DFT results

| Compound | Space group | Case | Theory | Result |
|---|---|---|---|---|
| YTiGe | #139 | - | PBEsol+DMFT | largest lasting magnetic moment of any d shell in the paramagnetic regime 0.546 μB; maximum equal-time d-shell moment 1.701 μB |
| ordered NiTe$_{0.5}$Se$_{1.5}$ | #166 | 2D form, 1 layer | PBEsol+DMFT | largest lasting magnetic moment of any d shell in the paramagnetic regime 0.073 μB; maximum equal-time d-shell moment 1.099 μB; ratio of the quasiparticle effective mass to the band mass 1.105 |
| Sr$_2$PtH$_4$ | #139 | $\mathrm{Rh_{Pt}}$ center, 1 in 5 | PBEsol+DMFT | largest lasting magnetic moment of any d shell in the paramagnetic regime 0.969 μB; maximum equal-time d-shell moment 1.230 μB |
| MoSi7C8 | I-4m2 | - | PBEsol+DMFT | largest lasting magnetic moment of any d shell in the paramagnetic regime 1.346 μB; maximum equal-time d-shell moment 2.083 μB |
| Fe$_4$Co$_3$Ni$_9$ | #166 | - | PBEsol+DMFT | largest lasting magnetic moment of any d shell in the paramagnetic regime 2.536 μB; maximum equal-time d-shell moment 2.763 μB |
| Ta2SnO6 | C2/c | Cr substituting for Ta, 1 in 8 | PBEsol+DMFT | largest lasting magnetic moment of any d shell in the paramagnetic regime 2.684 μB; maximum equal-time d-shell moment 2.928 μB |
| rock-salt InSe | - | vanadium-for-In substitution, 25% V | PBEsol+DMFT | largest lasting magnetic moment of any d shell in the paramagnetic regime 3.108 μB; maximum equal-time d-shell moment 3.201 μB |
| Fe3Pt5Co2 | P2/m | - | PBEsol+DMFT | largest lasting magnetic moment of any d shell in the paramagnetic regime 2.739 μB; maximum equal-time d-shell moment 2.922 μB |